DFT results

Within transition-state theory on r2SCAN+rVV10, the etch step (*O)2SiF2 + HCl(g) → (*O)SiClF2 + *OH (HCl breaking the Si-O back bond; once the site has reacted with 1 HF) on α-cristobalite SiO2(101) with 4.9 F per nm² (1.63 nm² cell) (remark: this method missed its lab check on barriers) is found to have a log10 of the reaction rate per free site in s⁻¹ from the gas phase at 1 Torr and 25 °C of -17.8, a log10 of the reaction rate per free site in s⁻¹ from the gas phase at 1 Torr and 250 °C of -9.2, a log10 of the reaction rate per free site in s⁻¹ from the gas phase at 1 Torr and 600 °C of -4.5, a log10(k/s⁻¹) for barrier crossing from the adsorbed state at 25 °C of -12.3 and a log10(k/s⁻¹) for barrier crossing from the adsorbed state at 250 °C of -2.5.

The etch step Cl2(g) → Cl (on the site's neighbour Ge and the site's own Ge) + Cl (on the site's own Ge), with the surface's Ge-Ge parted (the first reaction of Cl2 near the Ge-Si back bond of (*Ge)(*Si)GeCl2; once the site has reacted with 1 Cl2) on chlorine-passivated Si0.5Ge0.5(100)-2×1 surface with a single Cl bonded to every dimer atom (at a site with one Ge that starts bonded to Cl at 2.18, Cl at 2.27, Si at 2.44 and Ge at 2.52 Å, 1.22 nm² cell) was studied in transition-state theory on r2SCAN+rVV10 (remark: this method missed its lab check on barriers; another bond may react more easily; includes the strain of a crowded layer; one random arrangement of the alloy), where its log10 of the reaction rate per free site in s⁻¹ from the gas phase at 1 Torr and 25 °C equals -4.2, its log10 of the reaction rate per free site in s⁻¹ from the gas phase at 1 Torr and 250 °C equals -1.4, its log10 of the reaction rate per free site in s⁻¹ from the gas phase at 1 Torr and 600 °C equals 0.2, its log10(k/s⁻¹) for barrier crossing from the adsorbed state at 25 °C equals 2.3 and its log10(k/s⁻¹) for barrier crossing from the adsorbed state at 250 °C equals 6.4.

Within transition-state theory on HSE06-D3(BJ)//r2SCAN+rVV10 with a CCSD(T) cluster correction, the etch step (*Si)GeCl3 + Cl(g) → *Si• + GeCl4(g) (Cl• breaking the last Ge-Si back bond, from the Ge side; once the site has reacted with 2 Cl2; Ge in place of the reacting Si atom) on (2×1) Si(100) with Cl on every dimer atom, one each (periodic surface cell, 1.18 nm² in area) (remark: this method missed its lab check on barriers; a lower path may exist; includes the strain of a crowded layer; semilocal DFT tends to lower or remove radicals' barriers; without the halogen atom's spin-orbit coupling) is found to have a log10 of the reaction rate per free site (s⁻¹) from the gas at 1 Torr and 25 °C of -3.4, a log10 of the reaction rate per free site (s⁻¹) from the gas at 1 Torr and 250 °C of -0.1 and a log10 of the reaction rate per free site (s⁻¹) from the gas at 1 Torr and 600 °C of 1.7.

The reaction BH3(g) → BH2* + H* (dissociative adsorption; BH2 goes to the Ge rest atom and H to the Ge adatom) at an adatom and the nearest rest atom (bare Ge and bare Ge) on clean Ge(111)-2×2 with adatoms (1.66 nm² cell) was studied in transition-state theory on HSE06-D3(BJ)//r2SCAN+rVV10 (remark: r2SCAN+rVV10 missed its lab check on barriers; other bonds change too), where its log10 of the reaction rate per free site in s⁻¹ from the gas at 1 Torr and 400 °C equals 4.6, its log10 of the reaction rate per free site in s⁻¹ from the gas at 1 Torr and 500 °C equals 4.3, its log10(k/s⁻¹) from the adsorbed state at 300 °C equals 3.8, its log10(k/s⁻¹) from the adsorbed state at 400 °C equals 5.0 and its log10(k/s⁻¹) from the adsorbed state at 500 °C equals 6.0.

Within transition-state theory on RPBE//r2SCAN+rVV10, the reaction C2H2(g) → C2H2* (addition to dangling bonds; one C atom bonds to the bare site) at a bare Si atom at a step's edge on otherwise hydrogen-terminated 4H-SiC(000-1) surface with steps one bilayer high (next to an H-covered Si atom, in-plane cell area 2.62 nm²) (remark: r2SCAN+rVV10 missed its lab check on barriers; a lower path may exist) is found to have a log10 of the reaction rate per free site in s⁻¹ from the gas at 1 Torr and 1100 °C of 3.1, a log10 of the reaction rate per free site in s⁻¹ from the gas at 1 Torr and 1350 °C of 3.3 and a log10 of the reaction rate per free site in s⁻¹ from the gas at 1 Torr and 1600 °C of 3.5.